Calculated properties

delafossite PdCoO2 (R-3m), +1.6% biaxial strain in the (10-10) plane, other dimensions held by PET-OMat-S (machine-learned potential) -> ΔE vs. the undeformed cell 7.713 meV per atom, average in-plane normal stress (+ tensile, − compressive) 7.215 GPa
ordered Mg0.75Zn0.25O (Cmmm), +1% (001) biaxial strain by rigid-ion Morse (force field) -> ΔE vs. the undeformed cell 2.013 meV per atom, average in-plane normal stress (+ tensile, − compressive) 3.381 GPa
LiNbO3-type O3TiZn (R3c), -3% axial strain in the [0001] direction by rigid-ion Morse (force field) -> ΔE vs. the undeformed cell 8.527 meV per atom, uniaxial stress (tension positive) -8.930 GPa
GaAlB3N5 (R3m), -0.75% biaxial strain in the (0001) plane by DFT-r2SCAN -> ΔE vs. the undeformed cell 1.799 meV per atom, average in-plane normal stress (+ tensile, − compressive) -4.969 GPa
Br5In2K3 (I4/mmm), +1.12% [110]/[001] shear strain by PET-OMat-S (machine-learned potential) -> ΔE vs. the undeformed cell 0.062 meV per atom, shearing stress (τ) 0.049 GPa
AgF (P6_3/mmc), +1.2% (0001) biaxial strain by LAK -> ΔE vs. the undeformed cell 0.316 meV per atom, average in-plane normal stress (+ tensile, − compressive) 0.571 GPa
Ag2Cu2Te4Ti (I-42m), +0.75% (001) biaxial strain by DFT-r2SCAN -> ΔE vs. the undeformed cell 0.564 meV per atom, average in-plane normal stress (+ tensile, − compressive) 0.444 GPa
GeSr2 (Fm-3m), -0.5% axial strain in the [111] direction by DFT (LDA) -> ΔE vs. the undeformed cell 0.150 meV per atom, uniaxial stress (tension positive) -0.186 GPa
HfN2Zn (I-42d), +2.4% (001) biaxial strain by DFT-r2SCAN -> ΔE vs. the undeformed cell 6.944 meV per atom, average in-plane normal stress (+ tensile, − compressive) 3.348 GPa
K2Se4TlV (I-42m), -1% axial strain in the [001] direction by DFT-r2SCAN -> ΔE vs. the undeformed cell 0.502 meV per atom, uniaxial stress (tension positive) -0.530 GPa
spinel CdIn2O4, +2.4% (111) biaxial strain by SOGGA11 -> ΔE vs. the undeformed cell 9.629 meV per atom, average in-plane normal stress (+ tensile, − compressive) 4.659 GPa
MgZrNi2 (Fm-3m), +2.25% shear strain between [001] and [110] by EAM (force field) -> ΔE vs. the undeformed cell 1.731 meV per atom, shearing stress (τ) 1.541 GPa
Y2CuZnAs2O2 (P-4m2), +2.4% biaxial strain in the (110) plane, other dimensions held by MACE-MPA-0 (machine-learned potential) -> ΔE vs. the undeformed cell 11.72 meV per atom, average in-plane normal stress (+ tensile, − compressive) 4.408 GPa
B2NP (P3m1), +3% biaxial strain in the (11-20) plane, other dimensions held by DFT-r2SCAN -> ΔE vs. the undeformed cell 27.45 meV per atom, average in-plane normal stress (+ tensile, − compressive) 15.62 GPa
RuCo2NiSi8 (P4/mmm), +1% biaxial strain in the (001) plane by DFT-r2SCAN -> ΔE vs. the undeformed cell 1.047 meV per atom, average in-plane normal stress (+ tensile, − compressive) 1.157 GPa
C (R-3m), +2.4% [1-100]/[0001] shear strain by vdW-DF3-opt1 (remark: doubtful: the cell may not be fully relaxed) -> ΔE vs. the undeformed cell -0.237 meV per atom, shearing stress (τ) -0.186 GPa
MgHgSe2 (I-42d), -1% uniaxial strain along [001] by DFT-r2SCAN -> ΔE vs. the undeformed cell 0.214 meV per atom, uniaxial stress (tension positive) -0.245 GPa
Al2ZrO5 (Cmcm), -0.5% biaxial strain in the (001) plane by DFT-r2SCAN -> ΔE vs. the undeformed cell 0.547 meV per atom, average in-plane normal stress (+ tensile, − compressive) -1.587 GPa
ordered Cd0.25Zn0.75Te (R3m), +4.5% axial strain in the [11-20] direction by DFT-PBEsol -> ΔE vs. the undeformed cell 9.597 meV per atom, uniaxial stress (tension positive) 2.283 GPa
In4NP3 (R3m), +2% biaxial strain in the (0001) plane by PET-OMAD-S (machine-learned potential) -> ΔE vs. the undeformed cell 7.728 meV per atom, average in-plane normal stress (+ tensile, − compressive) 2.653 GPa
Al3NPAs (Imm2), -3% biaxial strain in the (001) plane, other dimensions held by vdW-DF3-opt2 -> ΔE vs. the undeformed cell 24.96 meV per atom, average in-plane normal stress (+ tensile, − compressive) -8.138 GPa
F6GeSr (Fm-3m), +2.4% (111) biaxial strain by TM -> ΔE vs. the undeformed cell 1.538 meV per atom, average in-plane normal stress (+ tensile, − compressive) 0.610 GPa
BiNa2Te4Y (P2/m), +1% (100) biaxial strain by PET-OMAD-S+D3(BJ) (machine-learned potential) -> ΔE vs. the undeformed cell 0.897 meV per atom, average in-plane normal stress (+ tensile, − compressive) 0.476 GPa
HgO6Ti2Zn (R3), +1.2% axial strain in the [0001] direction by DFT (LDA) -> ΔE vs. the undeformed cell 0.806 meV per atom, uniaxial stress (tension positive) 1.984 GPa
OZn, +1.6% (11-20) biaxial strain by DFT-PBEsol -> ΔE vs. the undeformed cell 2.911 meV per atom, average in-plane normal stress (+ tensile, − compressive) 3.061 GPa
MoPt4 (I4/m), +0.5% (001) biaxial strain by MEAM (force field) -> ΔE vs. the undeformed cell 0.605 meV per atom, average in-plane normal stress (+ tensile, − compressive) 1.275 GPa
ordered Sn0.125Ge0.25Si0.625 (P-42m), +2% axial strain in the [001] direction by GFN1-xTB (tight binding) -> ΔE vs. the undeformed cell 2.119 meV per atom, uniaxial stress (tension positive) 1.464 GPa
ordered Si0.5Ge0.5Cl2 (Pmn2_1), +1% (100) biaxial strain by rVV10 -> ΔE vs. the undeformed cell 0.373 meV per atom, average in-plane normal stress (+ tensile, − compressive) 0.203 GPa
K2PtSe2 (Immm), +0.75% [100]/[010] shear strain by PET-MAD-S 1.6+D3(BJ) (machine-learned potential) -> ΔE vs. the undeformed cell 0.105 meV per atom, shearing stress (τ) 0.173 GPa
beta-CSi, +0.5% (110) biaxial strain by GFN1-xTB (tight binding) -> ΔE vs. the undeformed cell 0.808 meV per atom, average in-plane normal stress (+ tensile, − compressive) 2.295 GPa
FeGaRhZr (F-43m), +0.75% (001) biaxial strain by DFT-HSE06 -> ΔE vs. the undeformed cell 1.790 meV per atom, average in-plane normal stress (+ tensile, − compressive) 2.621 GPa
InSb2Te (P-1), -1.5% (010) biaxial strain by DFT-PBEsol -> ΔE vs. the undeformed cell 3.812 meV per atom, average in-plane normal stress (+ tensile, − compressive) -1.344 GPa